| Compound | Symmetry | System | Theory | Remark | Result |
|---|---|---|---|---|---|
| Hf₄BC₃ | Pm3̄m | - | MS2 | - | density of states within about 0.2 eV of the Fermi level 0.259 states/eV per atom |
| Ba₃Ag₃Cd₂GaGe₆ | F222 | - | r2SCAN | - | energy of formation -0.41 eV per atom |
| ZrSi3 | Pm-3m | - | HSE06 | - | energy of formation -0.10 eV per atom |
| Mg₂TiAu₂Ga₂ | R3̄m | - | r2SCAN | - | volume 17.9 Å³ per atom |
| YSn2 | Cmcm | +2.4% biaxial strain in the (001) plane | AM05 | - | density of states within about 0.2 eV of the Fermi level 0.489 states/eV per atom |
| NaZnBiSb | I4/mmm | - | HSE06 | - | volume 28.3 Å³ per atom |
| AlCo₃ | Pm3̄m | - | HSE06 | - | net moment 1.13 μB per atom |
| C₁₆H₁₂N₂O₈PtS₄ | P1̄ | - | HSE06+D3(BJ) | doubtful: the cell isn't fully relaxed | calculated band gap 1.96 eV |
| ordered Hf₁.₅Zr₀.₅OTe | P3m1 | - | RPA@r2SCAN | - | energy of formation -1.34 eV per atom |
| Ga₂Al₅Sb₇ | R3m | +2% biaxial strain in the (0001) plane | PBEsol | - | energy relative to the unstrained cell 7.974 meV/atom; mean in-plane stress, positive in tension 2.155 GPa |
| Ca₂HfSc₃Ir₄ | C222 | - | vdW-DF-cx | doubtful: it includes the strain energy of another functional's geometry | energy of formation -0.68 eV per atom |
| MgZnBiSbN₄ | Pc | +1% biaxial strain in the (001) plane | HSE06 | - | calculated smallest direct gap 2.304 eV; median energy of the optical transitions 5.471 eV |
| Ca₂PdGa₃Al₄ | P4̄m2 | - | PBEsol | - | energy of formation -0.46 eV per atom |
| Mn₃Fe₂Co₂ | Fmmm | +0.8% uniaxial strain along [001] | PBEsol | - | net moment 1.50 μB per atom |
| NiPtAl₂ | P4/mmm | - | HSE06 | - | density of states within about 0.2 eV of the Fermi level 0.271 states/eV per atom; mean Fermi velocity 9.877 10⁵ m/s |
| CaFeNiSi₂ | I4̄m2 | -2% biaxial strain in the (001) plane | rSCAN | - | density of states within about 0.2 eV of the Fermi level 0.374 states/eV per atom |
| ordered Nb₀.₈Ta₀.₂C | I4/m | - | r2SCAN | - | energy of formation -0.70 eV per atom |
| ordered Mg₀.₅Zn₀.₃₇₅Cd₀.₁₂₅Se | C2 | +4.5% uniaxial strain along [001] | HSE06 | - | mean electron mass 0.17 electron masses |
| TiCr2AlC2 | P63/mmc | - | PBEsol+SOC | - | net moment 0.24 μB per atom |
| PdSe | R-3m | - | LDA | - | density of states within about 0.2 eV of the Fermi level 0.539 states/eV per atom; mean Fermi velocity 6.865 10⁵ m/s |
| Co₃Ru₄Cu₅ | P3m1 | - | SevenNet-0 (machine-learned potential) | - | bulk modulus 167 GPa |
| MnGaSi | Pnma | - | MACE-MPA-0 (machine-learned potential) | - | shear modulus (Hill average) 77.01 GPa; Young's modulus (Hill average) 192.3 GPa; Poisson's ratio (Hill average) 0.249; longitudinal speed of sound in a polycrystal 5.813 km/s; transverse speed of sound in a polycrystal 3.362 km/s; elastic Debye temperature 479.9 K |
| Sr₂BiSbO₆ | R3̄ | at 4 GPa | rSCAN | - | hole mass (harmonic mean over directions) 1.034 m_e |
| ordered LaPd₂Ga₀.₅Al₁.₅ | P4̄m2 | -2.4% uniaxial strain along [001] | PET-OMAD-S (machine-learned potential) | - | energy relative to the unstrained cell 0.217 meV/atom; uniaxial stress, positive in tension -0.312 GPa |